{"compound": "Pd₅AgAs", "space_group": "P4/mmm", "method": "r²SCAN", "N_4d(EF) of Pd in states/(eV·Pd atom)": 0.29, "N_4d(EF) of Ag in states/(eV·Ag atom)": 0.073, "N_4s(EF) of As in states/(eV·As atom)": 0.12, "N_4p(EF) of As in states/(eV·As atom)": 0.29}
{"compound": "Ag₂F₅", "space_group": "C2/c", "method": "r²SCAN", "N_4d(EF) of Ag in states/(eV·Ag atom)": 0.53, "N_2p(EF) of F in states/(eV·F atom)": 0.19}
{"compound": "AgV₆O₁₅", "space_group": "P1̄", "method": "r2SCAN+U", "N_4d(EF) of Ag in states/(eV·Ag atom)": 0.005, "N_3d(EF) of V in states/(eV·V atom)": 0.28, "N_2p(EF) of O in states/(eV·O atom)": 0.018}
{"compound": "SrAgAuZn", "space_group": "R3m", "method": "r²SCAN", "N_4d(EF) of Sr in states/(eV·Sr atom)": 0.47, "N_4d(EF) of Ag in states/(eV·Ag atom)": 0.031, "N_5d(EF) of Au in states/(eV·Au atom)": 0.052, "N_3d(EF) of Zn in states/(eV·Zn atom)": 0.005}
{"compound": "Zr₃Ni₈Cu", "space_group": "R3m", "method": "r²SCAN", "N_4d(EF) of Zr in states/(eV·Zr atom)": 0.65, "N_3d(EF) of Ni in states/(eV·Ni atom)": 0.62, "N_3d(EF) of Cu in states/(eV·Cu atom)": 0.079}
{"compound": "La₆Ga₂Si", "space_group": "Immm", "method": "r²SCAN", "N_5d(EF) of La in states/(eV·La atom)": 0.98, "N_4f(EF) of La in states/(eV·La atom)": 0.092, "N_4s(EF) of Ga in states/(eV·Ga atom)": 0.010, "N_4p(EF) of Ga in states/(eV·Ga atom)": 0.37, "N_3p(EF) of Si in states/(eV·Si atom)": 0.19}
{"compound": "Ba₂Mg₁₇", "space_group": "R3̄m", "method": "r²SCAN", "N_5d(EF) of Ba in states/(eV·Ba atom)": 1.32}
{"compound": "La₂Rh₁₂Si₇", "space_group": "P6̄", "method": "r²SCAN", "N_5d(EF) of La in states/(eV·La atom)": 0.27, "N_4f(EF) of La in states/(eV·La atom)": 0.033, "N_4d(EF) of Rh in states/(eV·Rh atom)": 0.36, "N_3p(EF) of Si in states/(eV·Si atom)": 0.18}
{"compound": "LaTiBi3", "space_group": "Pbcm", "method": "r2SCAN+rVV10", "N_5d(EF) of La in states/(eV·La atom)": 0.31, "N_4f(EF) of La in states/(eV·La atom)": 0.074, "N_3d(EF) of Ti in states/(eV·Ti atom)": 0.95, "N_6s(EF) of Bi in states/(eV·Bi atom)": 0.019, "N_6p(EF) of Bi in states/(eV·Bi atom)": 0.25}
{"compound": "Ba₆PTe₂I₃", "space_group": "C2/m", "method": "r2SCAN+rVV10", "N_5d(EF) of Ba in states/(eV·Ba atom)": 0.69, "N_3p(EF) of P in states/(eV·P atom)": 0.042, "N_5s(EF) of Te in states/(eV·Te atom)": 0.001, "N_5p(EF) of Te in states/(eV·Te atom)": 0.035, "N_5p(EF) of I in states/(eV·I atom)": 0.031}
{"compound": "ScIrPt₂", "space_group": "P4/mmm", "method": "r²SCAN", "N_3d(EF) of Sc in states/(eV·Sc atom)": 0.33, "N_5d(EF) of Ir in states/(eV·Ir atom)": 0.77, "N_5d(EF) of Pt in states/(eV·Pt atom)": 0.50}
{"compound": "BaPtSn₄", "space_group": "Cmcm", "method": "r²SCAN", "N_5d(EF) of Ba in states/(eV·Ba atom)": 0.32, "N_5d(EF) of Pt in states/(eV·Pt atom)": 0.25, "N_5s(EF) of Sn in states/(eV·Sn atom)": 0.087, "N_5p(EF) of Sn in states/(eV·Sn atom)": 0.43}